Computed values

compound & symmetry & method & formation enthalpy [eV atom⁻¹] \\
\hline
Cs$_6$B$_2$AsP$_3$ & P1 & DFT-r2SCAN & -0.57 \\